{"formula": "ScAl5", "sg": "Cmmm", "xc": "DFT (r2SCAN)", "modulus of rigidity (G) [GPa]": 53.5, "Young's modulus E [GPa]": 134, "ν": 0.25, "mass per unit volume [g/cc]": 2.96, "modulus of hydrostatic compression [GPa]": 90.8, "universal anisotropy": 0.42}
{"formula": "Ca3In2Ga4", "sg": "P3m1", "xc": "DFT (r2SCAN)", "modulus of rigidity (G) [GPa]": 40.1, "Young's modulus E [GPa]": 95.2, "ν": 0.19, "mass per unit volume [g/cc]": 5.03, "modulus of hydrostatic compression [GPa]": 49.7, "universal anisotropy": 0.35}
{"formula": "Sr3Pt4Zn7", "sg": "C2/m, monoclinic", "xc": "DFT (r2SCAN)", "modulus of rigidity (G) [GPa]": 24.4, "Young's modulus E [GPa]": 65.6, "ν": 0.35, "mass per unit volume [g/cc]": 9.10, "modulus of hydrostatic compression [GPa]": 70.0, "universal anisotropy": 0.57}
{"formula": "sodium trititanate (Na2Ti3O7)", "sg": "P21/m, monoclinic", "xc": "DFT (r2SCAN)", "modulus of rigidity (G) [GPa]": 46.4, "Young's modulus E [GPa]": 121, "ν": 0.31, "mass per unit volume [g/cc]": 3.46, "modulus of hydrostatic compression [GPa]": 101, "universal anisotropy": 0.69, "measured": "density = 3.507 g/cm³"}
{"formula": "AuP", "sg": "Imma, orthorhombic", "xc": "DFT (r2SCAN)", "modulus of rigidity (G) [GPa]": 23.4, "Young's modulus E [GPa]": 60.5, "ν": 0.29, "mass per unit volume [g/cc]": 8.30, "modulus of hydrostatic compression [GPa]": 10.7, "universal anisotropy": 25}
{"formula": "Zr2Nb2Ru", "sg": "I4/mmm", "xc": "DFT (r2SCAN)", "modulus of rigidity (G) [GPa]": 55.9, "Young's modulus E [GPa]": 150, "ν": 0.34, "mass per unit volume [g/cc]": 8.38, "modulus of hydrostatic compression [GPa]": 154, "universal anisotropy": 0.34}
{"formula": "GdSn3", "sg": "Pm-3m", "xc": "DFT (r2SCAN)", "modulus of rigidity (G) [GPa]": 20.1, "Young's modulus E [GPa]": 54.4, "ν": 0.35, "mass per unit volume [g/cc]": 8.19, "modulus of hydrostatic compression [GPa]": 62.1, "universal anisotropy": 1.3}
{"formula": "ZrCu2Al5", "sg": "I4/mmm, tetragonal", "xc": "DFT (r2SCAN)", "modulus of rigidity (G) [GPa]": 78.7, "Young's modulus E [GPa]": 194, "ν": 0.23, "mass per unit volume [g/cc]": 4.88, "modulus of hydrostatic compression [GPa]": 121, "universal anisotropy": 0.34}